Task: estimate the r²SCAN result for $\mathrm{Fe_{In}}$ in zinc-blende InP (space group No. 216) (neutral defect with 5 unpaired electrons).
Answer: distance from Fe to P (the 4 nearest P) 2.37 Å and stretching force constant between Fe and P (the 4 nearest P) 4.6 eV/Å²